1. gaseous SiHI2⁺, singlet, cation of: diiodosilyl radical: ωB97X-D3(BJ) harmonic wavenumber (mode 1 of 6 in ascending order) 98 cm-1, harmonic wavenumber (mode 2 of 6 in ascending order) 368 cm-1, harmonic wavenumber (mode 3 of 6 in ascending order) 474 cm-1, harmonic wavenumber (mode 4 of 6 in ascending order) 538 cm-1, harmonic wavenumber (mode 5 of 6 in ascending order) 776 cm-1, harmonic wavenumber (mode 6 of 6 in ascending order) 2328 cm-1